DFT results

compound, system, method, remark, quadrupole coupling C_Q of ⁷¹Ga [MHz]
amorphous InGaZnO4 of low density (5.24 g/cm³), "Ga atom (bonded to 4 O; 3.66 Å from the defect) at an O vacancy (charge 0; the missing O was bonded to 2 In and 2 Zn; nearest metals In at 1.5 Å, Zn at 2.3 Å, In at 2.3 Å, Zn at 3.3 Å and Ga at 3.4 Å)", HSE06 on r²SCAN geometries, such values missed their lab check; a learned potential made the glass, 16.8
Ga2O3 with an amorphous structure, "Ga atom (bonded to 4 O; 3.46 Å from the defect) at an O vacancy holding two H (charge 0; as two H on metals; the missing O was bonded to 3 Ga; nearest metals Ga at 1.8 Å, Ga at 1.8 Å, Ga at 2.5 Å, Ga at 3.1 Å and Ga at 3.5 Å)", LAK on r²SCAN geometries, such values missed their lab check; a learned potential made the glass, 14.3